tetragonal Ru<sub>2</sub>NiCuAl<sub>4</sub>(100) surface (space group I4mm, tetragonal), 10.0 Å thick layer | r2SCAN | E<sub>vac</sub> − E<sub>F</sub>: 4.92 eV
Y5RhAu4 (space group P4/mmm) | vdW-DF | theoretical band-gap energy: 0.00 eV
tetragonal WO<sub>3</sub> (space group P-42<sub>1</sub>m, tetragonal), Au incorporated on the W sublattice (Au<sub>W</sub>), 1 of 8 replaced | vdW-DF-cx (remark: doubtful) | net spin magnetization integrated over the cell: 0.000 Bohr magnetons | maximum spin magnetic moment on a single atom: 0.000 Bohr magnetons
hexagonal TaNi<sub>7</sub> (space group P-6m2, hexagonal), neutral Ni vacancy (V<sub>Ni</sub>) (site 2 of 3), 24-atom supercell, Ta-rich conditions | HSE06 (remark: doubtful: it includes the strain energy of another functional's geometry) | formation energy E<sub>f</sub>: 1.39 eV